B2GP-PLYP-D3(BJ)//ωB97X-D3(BJ) gives the gas-phase dissociation Mo(CO)4(NMe3) → Mo(CO)3(NMe3) + CO (remark: not checked against measurements) a bond dissociation energy at 0 K of 1.59 eV.
r2SCAN-D4//ωB97X-D3(BJ) gives the gas-phase dissociation InCl(NEtMe) → InCl + NEtMe (remark: not checked against measurements) a bond dissociation energy at 0 K of 0.55 eV.